Simulation summary

Crystal  System  Method  Remark  Principal ⁹⁵Mo hyperfine value (smallest in size) [MHz]  Principal ⁹⁵Mo hyperfine value (middle in size) [MHz]  Principal ⁹⁵Mo hyperfine value (largest in size) [MHz]  Core-polarization part of the isotropic ⁹⁵Mo hyperfine coupling [MHz]
c-In2O3  complex formed by a Mo-on-In substitution and a N-on-O substitution, charge +1, spin 1/2, on the In site with 6 O at a mean 2.19 Å, about C1 symmetry, nucleus: Mo with 1 N at 1.76 Å and 5 O at 1.99 to 2.21 Å, part of the defect and with the most spin  hybrid DFT (HSE06)  transition-metal guests' couplings missed their lab check; the orbital term is left out, and may be large  61.0  79.6  167  19.5